{"formula": "amorphous Si3N4 film surface with NH2 and NH site densities of 4.3 and 4.3 nm⁻², respectively", "case": "reaction Mo(CO)6 → MoC6O6(NH2)* (in which the surface's Si-N bond parts, with what it took from the surface in brackets) at a full inhibitor layer of hexafluoroacetylacetone (enol) (bound by Hhfac + NH2* → C5HO2F6* + NH3; 1.7 per nm²), surface cell area 1.16 nm²", "xc": "rev-vdW-DF2//r2SCAN+rVV10", "remark": "not checked against measurements; its edge-sharing tetrahedra may be unusually reactive; one patch of a glass that a learned potential made; the slab has a lower form", "transition-state energy (relative to the separated reactants) [eV]": 1.38, "activation barrier (from the adsorbed state) [eV]": 1.74, "shift of the transition-state energy by the inhibitor (inhibited less uninhibited surface, each at its best site) [eV]": 0.35, "reaction energy (from the separated reactants to the adsorbed products) [eV]": 0.19}
{"formula": "F-terminated α-Al2O3(0001) (15.3 F/nm²)", "case": "reaction Al(C2H5)* + F* + Zn(C2H5)2(g) → Al(C2H5)2* + ZnF(C2H5)(g) at a top Al atom (originally bonded to 3 O and 3 F), 1.37 nm² supercell", "xc": "ωB97M-V//r2SCAN+rVV10", "remark": "not checked against measurements", "reaction energy of the ligand's uptake [eV]": 2.18}
{"formula": "2H-aluminium nitride", "case": "Li replacing Al next to O replacing N, ground-state configuration in each charge state", "xc": "r2SCAN meta-GGA", "remark": "the spin is unsure; not checked against measurements", "lowest principal value of the elastic dipole (positive if it expands the crystal) (charge +1, Fermi level at the valence band top) [eV]": -1.8, "middle principal value of the elastic dipole (positive if it expands the crystal) (charge +1, Fermi level at the valence band top) [eV]": 2.9, "highest principal value of the elastic dipole (positive if it expands the crystal) (charge +1, Fermi level at the valence band top) [eV]": 7.1}
{"formula": "2H-WS2 (P63/mmc) with V on 12.5% of the W sites (2.3×10²¹ cm⁻³)", "case": "bulk layered crystal, periodic array of neutral dopants, at the undoped r2SCAN+rVV10 lattice, no spin-orbit coupling", "xc": "r2SCAN on r2SCAN+rVV10 geometries", "remark": "not checked against measurements", "energy of the conduction valley at 0.25 of the way from K to H relative to the band edge (undoped host) [eV]": 0.168, "change on doping in the energy of the conduction valley at 0.25 of the way from K to H relative to the band edge [eV]": -0.117}
{"formula": "cyclo-CCCH2CHCCHCH2CH adsorption structure on Ir(111)", "xc": "optB88-vdW//rev-vdW-DF2", "remark": "the same calculation in rev-vdW-DF2 missed its lab check", "formation energy (against CH4(g) and H2(g)) [eV]": 7.36}
{"formula": "RuAl", "sg": "Pm-3m", "case": "(210) surface, 16.0 Å slab, relaxed in the 1×1 cell, cut between atomic planes 0.67 Å apart, with Ru outermost on one side and Al on the other, on the side cut with Al outermost, for the Ru atom 1.77 Å below the outermost atom", "xc": "r2SCAN meta-GGA", "remark": "r2SCAN probably overstates the clean faces' magnetism", "outward displacement from the bulk site [Å]": 0.06, "lateral displacement from the bulk site [Å]": 0.01, "Bader charge [e]": -2.36, "shortest Ru-Al distance [Å]": 2.478, "atomic magnetic moment [μB]": 0.00}
{"formula": "polar Pca2₁ phase of ZrO2 with 9.38 cat.% Mn and compensating vacancies on 4.69% of O sites", "case": "zero stress, one Zr29Mn3O61 special quasirandom structure (SQS)", "xc": "HSE06 on r2SCAN+rVV10 geometries", "remark": "not checked against measurements; a more distorted form of the stress-free polar phase is lower", "calculated band gap (counting any defect levels) [eV]": 3.38}
{"formula": "gaseous Rh(NO)", "case": "name: nitrosylrhodium", "xc": "CCSD(T)//ωB97X-D3(BJ)", "remark": "not checked against measurements; spin-contaminated", "adiabatic ionization energy [eV]": 8.17, "vertical electron affinity [eV]": 0.81}
{"formula": "Cu2O(100) with 5.6 bridging OH per nm² (a model of copper's native oxide), carrying the product of O-H* + RuO4 → O-RuO3(OH)*", "case": "reaction RuO3(OH)* + H2 → RuHO2(OH)2*, lateral cell area 1.43 nm², under 10 Pa of gas", "xc": "transition-state theory on r2SCAN+rVV10", "remark": "not checked against measurements; a spin crossing wasn't calculated; its electronic state is in doubt; the precursor's own reaction is doubtful; the product can fall back, so it assumes a further step that takes 1 s; with estimated vibrations", "log10 of the net rate per site in s⁻¹, ignoring competing reactions (150 °C)": -12.2, "log10 of the net rate per site in s⁻¹, ignoring competing reactions (250 °C)": -9.5, "log10 of the net rate per site in s⁻¹, ignoring competing reactions (350 °C)": -9.1, "log10 of the net rate per site in s⁻¹, ignoring competing reactions (450 °C)": -9.1}
{"formula": "gas-phase dipolar dissociation e⁻ + Ni(CO)3(OH2) → Ni(CO)3⁻ + H2O⁺ + e⁻", "xc": "B2GP-PLYP-D3(BJ)//ωB97X-D3(BJ)", "remark": "not checked against measurements; spin-contaminated", "thermochemical threshold energy at 0 K [eV]": 12.02}
{"formula": "Ti(N(CH3)2)2Cl2 adsorbed on N/Ti-terminated TiN(100)", "xc": "rev-vdW-DF2", "remark": "this method missed its lab check on binding energies", "harmonic free energy of adsorption at 10 Pa (200 °C) [eV]": -1.55, "harmonic free energy of adsorption at 10 Pa (300 °C) [eV]": -1.17, "harmonic free energy of adsorption at 10 Pa (400 °C) [eV]": -0.80}
{"formula": "one zinc atom on an unsupported GaS monolayer with one sulfur vacancy on the upper side", "xc": "r2SCAN+rVV10", "remark": "not checked against measurements; a trap on the path costs more to leave", "barrier to pass through the sheet from where it lands (from above) [eV]": 1.42, "barrier to pass through the sheet from where it lands (from below) [eV]": 1.28}
{"formula": "the gas-phase dissociation PdCl2(PMe3)⁺ → PdCl2 + PMe3⁺", "xc": "ωB97M-V//ωB97X-D3(BJ)", "remark": "not checked against measurements", "dissociation energy at 0 K [eV]": 2.17}
{"formula": "gaseous Cu2(C10H21N2)2 in the saturated vapor over solid Cu2(C10H21N2)2 (C10H21N2 has SMILES CCC(C)N=C(C)[N-]C(C)CC)", "case": "ordered representation of a disordered molecular crystal, in space group C2/c, primitive cell containing 2 formula units", "xc": "rev-vdW-DF2", "remark": "this method missed its lab check on differences between like compounds; melting and decomposition are ignored; this method overstates metal-organics' vapor pressures, on average over tenfold; the crystal's structure is less sure, from a coarse mesh; a very soft mode may overstate the entropy and pressure; this functional's sublimation energies depend on the pseudopotentials", "mole fraction (at the temperature where the vapor pressure is 1 Torr)": 1}
{"formula": "a-InGaZnO (In:Ga:Zn = 1:2:1)", "case": "O atom (bonded to 1 In and 2 Ga; 3.81 Å from the defect) at interstitial H (charge +1; as a hydroxyl; nearest metals Zn at 2.4 Å, Ga at 2.4 Å, In at 2.4 Å, Ga at 2.8 Å and In at 2.8 Å)", "xc": "HSE06 on r2SCAN geometries", "remark": "such values missed their lab check; a learned potential made the glass", "quadrupole coupling C_Q of ¹⁷O [MHz]": 5.60}
{"formula": "the gas-phase dissociative ionization e⁻ + TiCp2Me2 → TiCp2Me + CH3⁺ + 2 e⁻", "xc": "PBE0-D3(BJ)//ωB97X-D3(BJ)", "remark": "not checked against measurements", "thermochemical threshold energy at 0 K [eV]": 11.63}